{"compound": "akimotoite (magnesium metasilicate)", "system": "Ru substitutional on Si, 1 in 14", "method": "r²SCAN-L", "net spin magnetization integrated over the cell [μ_B]": 2, "max. atomic spin moment ms [μ_B]": 1.488}
{"compound": "CrLaP2O8", "space_group": "#147", "system": "neutral H interstitial, 36-atom cell", "method": "r²SCAN+rVV10", "net spin magnetization integrated over the cell [μ_B]": 10, "max. atomic spin moment ms [μ_B]": 3.307}
{"compound": "In3Al2P3Sb2", "space_group": "Cm", "system": "neutral P vacancy (next to 1 Al and 3 In), 30-atom cell", "method": "B1WC", "remark": "doubtful", "net spin magnetization integrated over the cell [μ_B]": 0.500, "max. atomic spin moment ms [μ_B]": 0.111}
{"compound": "Zn2PBr", "space_group": "I-42d", "system": "Si substituting for P, 1 in 10", "method": "DFT-LDA", "net spin magnetization integrated over the cell [μ_B]": 1, "max. atomic spin moment ms [μ_B]": 0.404}
{"compound": "TiZrHf2O8", "space_group": "#111", "system": "Nb substitutional on Ti, 1 in 4", "method": "PBEsol+U", "net spin magnetization integrated over the cell [μ_B]": 1, "max. atomic spin moment ms [μ_B]": 0.730}
{"compound": "CrBaS2", "space_group": "#129", "system": "Al substitutional on Cr, 1 in 8", "method": "vdW-DF-C09", "remark": "doubtful: the moment doesn't fit the electron count, so bands are partly filled on this k-mesh", "net spin magnetization integrated over the cell [μ_B]": 3.516, "max. atomic spin moment ms [μ_B]": 3.674}
{"compound": "zinc-blende HgSe", "space_group": "F-43m", "system": "Ir substituting for Hg, 1 in 16", "method": "DFT-LDA", "remark": "doubtful: the moment doesn't fit the electron count, so bands are partly filled on this k-mesh", "net spin magnetization integrated over the cell [μ_B]": 1.59, "max. atomic spin moment ms [μ_B]": 0.628}
{"compound": "SnGeSi10", "space_group": "#25", "system": "In substitutional on Sn, 1 in 4", "method": "DFT (PBEsol)", "remark": "doubtful", "net spin magnetization integrated over the cell [μ_B]": 0.219, "max. atomic spin moment ms [μ_B]": 0.022}
{"compound": "TiCu2Ag2S4", "space_group": "#121", "system": "P substitutional on S, 1 in 16", "method": "r²SCAN+D3(BJ)-ATM", "net spin magnetization integrated over the cell [μ_B]": 1, "max. atomic spin moment ms [μ_B]": 0.149}
{"compound": "Fe2K2Rb4O5", "space_group": "#8", "system": "In substitutional on Fe (site 1 of 2), 1 in 4", "method": "r²SCAN+rVV10", "net spin magnetization integrated over the cell [μ_B]": 5, "max. atomic spin moment ms [μ_B]": 3.482}
{"compound": "SnAlO3", "space_group": "#162", "system": "Cd substitutional on Al, 1 in 6", "method": "r²SCAN+D3(BJ)", "net spin magnetization integrated over the cell [μ_B]": 1, "max. atomic spin moment ms [μ_B]": 0.135}
{"compound": "TeAsI", "space_group": "#12", "system": "neutral As-site vacancy, 36-atom cell", "method": "HSE06+D3(BJ)", "remark": "doubtful", "net spin magnetization integrated over the cell [μ_B]": 1}
{"compound": "Ba3V2O8", "space_group": "R-3m", "system": "H substituting for O (5-fold site), 1 in 16", "method": "AM05", "net spin magnetization integrated over the cell [μ_B]": 1, "max. atomic spin moment ms [μ_B]": 0.780}
{"compound": "AlIrTaLi", "space_group": "#216", "system": "neutral antisite Ta on the Li sublattice, 32-atom cell", "method": "r2SCAN meta-GGA", "remark": "doubtful: the moment doesn't fit the electron count, so bands are partly filled on this k-mesh", "net spin magnetization integrated over the cell [μ_B]": 2.214, "max. atomic spin moment ms [μ_B]": 0.784}
{"compound": "SnSrF6", "space_group": "#148", "system": "neutral F-site vacancy, 32-atom cell", "method": "r²SCAN+rVV10", "net spin magnetization integrated over the cell [μ_B]": 1}
{"compound": "Na2FeSe2", "space_group": "Ibam", "system": "neutral Na vacancy, 30-atom cell", "method": "vdW-DF2", "remark": "not the ground state", "net spin magnetization integrated over the cell [μ_B]": 23.01, "max. atomic spin moment ms [μ_B]": 3.327}
{"compound": "selenium monosulfide (SeS)", "space_group": "#19", "system": "Sb substitutional on S (site 2 of 2), 1 in 16", "method": "r²SCAN+D3(BJ)", "net spin magnetization integrated over the cell [μ_B]": 1, "max. atomic spin moment ms [μ_B]": 0.277}
{"compound": "CrY3Mg2S8", "space_group": "#166", "system": "neutral S-site vacancy (next to 1 Mg and 3 Y), 28-atom cell", "method": "r2SCAN meta-GGA", "net spin magnetization integrated over the cell [μ_B]": 6, "max. atomic spin moment ms [μ_B]": 2.979}
{"compound": "Ga7P6Sb", "space_group": "#160", "system": "neutral Ga-site vacancy (site 6 of 7), 42-atom cell", "method": "HSE06 hybrid DFT", "remark": "doubtful", "net spin magnetization integrated over the cell [μ_B]": 1, "max. atomic spin moment ms [μ_B]": 0.133}
{"compound": "Sn2Ge3SiN8", "space_group": "#44", "system": "Bi substitutional on Ge (4-fold site), 1 in 6", "method": "r2SCAN meta-GGA", "remark": "doubtful", "net spin magnetization integrated over the cell [μ_B]": 0.248, "max. atomic spin moment ms [μ_B]": 0.055}
{"compound": "Rb4PbBr6", "space_group": "R-3c", "system": "neutral Rb vacancy (6-fold site), 44-atom cell", "method": "DFT (PBEsol)", "remark": "doubtful: the moment doesn't fit the electron count, so bands are partly filled on this k-mesh", "net spin magnetization integrated over the cell [μ_B]": 0.766, "max. atomic spin moment ms [μ_B]": 0.054}
{"compound": "AlMn4Hf", "space_group": "#216", "system": "neutral Hf-site vacancy, 24-atom cell", "method": "DFT (PBEsol)", "remark": "doubtful", "net spin magnetization integrated over the cell [μ_B]": 3.452}
{"compound": "3R-molybdenum disulfide", "system": "Rh substitutional on Mo, 1 in 16", "method": "DFT-LDA", "remark": "doubtful: the moment doesn't fit the electron count, so bands are partly filled on this k-mesh", "net spin magnetization integrated over the cell [μ_B]": 2.031, "max. atomic spin moment ms [μ_B]": 0.452}
{"compound": "K2TaNbO6", "space_group": "Cm", "system": "Zr substituting for Nb, 1 in 4", "method": "r²SCAN+D3(BJ)", "remark": "doubtful: the moment doesn't fit the electron count, so bands are partly filled on this k-mesh", "net spin magnetization integrated over the cell [μ_B]": 0.778, "max. atomic spin moment ms [μ_B]": 0.052}